Task: estimate the HSE06 hybrid DFT result for the (010) surface of CaRhBi (Pnma) (7.0 Å thick layer).
Answer: density of states within about 0.2 eV of the Fermi level 0.501 states/eV per atom

Task: estimate the r2SCAN meta-GGA result for MgGaAlSe2TeS (P1).
Answer: bulk modulus 38 GPa

Task: estimate the SCAN+rVV10 result for neutral V_Hf in HfMoN (P3m1) (pure-element reservoirs, 27-atom supercell) (remark: doubtful: it includes the strain energy of another functional's geometry).
Answer: defect formation energy 3.84 eV

Q: What does v2-sregTM give for Y2Rh3Au (R-3m)?
A: The density of states within about 0.4 eV of the Fermi level is 0.794 states/eV per atom.

Q: What does r2SCAN meta-GGA give for Sb_Pb (site 1 of 6) in Pb6SSe2Te3 (P3m1) (1 in every 18 substituted)?
A: The lattice constant a is 4.475 Å, the lattice constant c is 22.00 Å, the mean distance from the doped site to its 6 nearest neighbours is 2.941 Å and the change in volume per atom is 0.628 %.

Task: estimate the r2SCAN meta-GGA result for KHgS (C2/m).
Answer: lattice constant a 11.04 Å, lattice constant b 4.276 Å, lattice constant c 7.317 Å, density 5.313 g/cm³, mean distance to the nearest neighbour 2.848 Å and β of the conventional cell 100.6 °

Q: What does DFT (PBEsol) give for Co4AlSi3Ge4 (I-42m)?
A: The volume is 13.7 Å³/atom.

Task: estimate the GAM result for Cu7Zn2 (P-62m).
Answer: density of states within about 0.2 eV of the Fermi level 0.275 states/eV per atom

Q: What does r2SCAN meta-GGA give for the (101) surface of Hf4ZnGa (P4/mcc) (8.1 Å thick layer)?
A: The mean distance to the nearest neighbour is 2.734 Å, the distance between the film's outermost nuclei is 6.577 Å and the shortest distance between two atoms is 2.519 Å.

Task: estimate the HSE06 hybrid DFT result for Bi4Ta2O11 (P-1).
Answer: lattice constant a 6.623 Å, lattice constant b 7.651 Å and lattice constant c 10.01 Å

Task: estimate the DFT (PBEsol) result for Y2CoAl4Ge2 (I4/mmm).
Answer: volume 18.0 Å³/atom

Task: estimate the r2SCAN meta-GGA result for V3Rh2 (Fmmm).
Answer: volume 13.5 Å³/atom

Q: What does r2SCAN meta-GGA give for the (100) surface of La2Sc2Bi2P (I4/mmm) (4.8 Å film)?
A: The density of states within about 0.2 eV of the Fermi level is 1.218 states/eV per atom.

Task: estimate the HSE06 hybrid DFT result for the (010) surface of BaWN3 (C2/m) (7.7 Å thick layer).
Answer: ionization energy 3.29 eV

Q: What does DFT (PBEsol) give for neutral V_O (site 1 of 2) in Tl2Cr2PbO8 (R-3m) (pure-element reservoirs, 26-atom supercell)?
A: The defect formation energy is 4.02 eV.

Q: What does HSE06 hybrid DFT give for Y substituting for La in LaNi2In (P63/mmc) (1 in 8) (remark: doubtful: it includes the strain energy of another functional's geometry)?
A: The substitution energy is -0.07 eV.

Task: estimate the PET-OMat-S (machine-learned potential) result for Hf6CuAs2 (P-62m).
Answer: shear modulus (Hill average) 68.25 GPa, Young's modulus (Hill average) 174.5 GPa, elastic constant C11 223.2 GPa, elastic constant C12 87.35 GPa, elastic constant C13 97.25 GPa and elastic constant C33 177.8 GPa

Q: What does r²SCAN+D3(BJ) give for a two-dimensional structure of Y2CBr2 (R-3m) (2L) (remark: doubtful)?
A: The hole mass (harmonic mean over directions) is 0.837 m_e.

Q: What does r²SCAN+D3(BJ) give for neutral Hf_Zr (site 2 of 4) in ordered Hf0.2Zr0.8Se1.4Te0.6 (P3m1) (supercell of 45 atoms)?
A: The mean outward shift of the defect site's first shell of neighbours is -0.021 Å and the largest shift of a host atom is 0.030 Å.

Q: What does r2SCAN meta-GGA give for neutral V_Ba in BaPt2Sb2 (C2/m) (supercell of 40 atoms)?
A: The density of states within about 0.4 eV of the Fermi level is 0.488 states/eV per atom.

Q: What does DFT (PBEsol) give for Hg substituting for Au in Au2ZnAt4 (P-42m) (1 in 8)?
A: The lattice constant a is 6.527 Å, the lattice constant c is 6.079 Å, the mean distance from the doped site to its 4 nearest neighbours is 3.079 Å and the change in volume per atom is 2.256 %.

Task: estimate the BEEF-vdW result for neutral Co_Rh in Rh4Co (I4/m) (30-atom host supercell, Co-rich regime) (remark: doubtful: it includes the strain energy of another functional's geometry).
Answer: defect formation energy 0.00 eV

Task: estimate the TASK result for Cd_Sn (site 1 of 3) in Ba2Pt3AgSn4 (P-4m2) (1 in every 16 substituted).
Answer: density of states within about 0.4 eV of the Fermi level 0.447 states/eV per atom

Q: What does DFT-LDA give for Hf_Ba (site 2 of 3) in Ba4Ta2O9 (P63/m) (1 in every 8 substituted) (remark: doubtful)?
A: The net spin moment of the cell is 0.204 μB and the largest spin moment on one atom is 0.042 μB.